{"compound": "low-density amorphous InGaZnO4 (4.75 g/cm³)", "system": "In atom (bonded to 5 O at 2.00 to 2.27 Å), no defects, quench #5", "method": "HSE06 on r2SCAN geometries", "remark": "such values missed their lab check, which had only other elements; a learned potential made the glass", "¹¹⁵In NMR quadrupolar coupling parameter C_Q [MHz]": -337}
{"compound": "amorphous oxide with a metal composition of In:Ga:Zn = 2:1:2", "system": "In atom (neighbours O at 2.09, 2.11, 2.12, 2.19 and 2.24 Å; nearest metal Ga at 3.25 Å; 2.36 Å from the defect) at an O vacancy (charge +2; the missing O was bonded to 2 In, 1 Ga and 1 Zn; nearest metals Zn at 2.0 Å, Ga at 2.4 Å, In at 2.4 Å, In at 2.4 Å and Zn at 3.2 Å)", "method": "r2SCAN", "remark": "such values missed their lab check, which had only other elements; a learned potential made the glass; includes a lasting rearrangement of the glass", "¹¹⁵In NMR quadrupolar coupling parameter C_Q [MHz]": 229, "η (EFG)": 0.27}
{"compound": "amorphous In-Ga-Zn oxide (In:Ga:Zn = 1:3:6)", "system": "In atom (bonded to 5 O; 3.98 Å from the defect) at an O vacancy (charge +2; the missing O was bonded to 4 Zn; nearest metals Zn at 2.2 Å, Zn at 2.3 Å, Zn at 2.5 Å, Zn at 2.6 Å and Zn at 2.7 Å)", "method": "HSE06 on r2SCAN geometries", "remark": "such values missed their lab check, which had only other elements; a learned potential made the glass", "¹¹⁵In NMR quadrupolar coupling parameter C_Q [MHz]": -284}
{"compound": "amorphous oxide with a metal composition of In:Ga:Zn = 3:1:1", "system": "In atom (bonded to 4 O and 1 H; to 5 O without the defect; 1.93 Å from the defect) at an O vacancy holding two H (charge +2; as one H on metal and a hydroxyl; the missing O was bonded to 1 In and 3 Zn; nearest metals In at 2.0 Å, Zn at 2.1 Å, Zn at 2.3 Å, Zn at 2.8 Å and Zn at 3.1 Å)", "method": "r2SCAN", "remark": "such values missed their lab check, which had only other elements; a learned potential made the glass", "¹¹⁵In NMR quadrupolar coupling parameter C_Q [MHz]": 82, "η (EFG)": 0.43}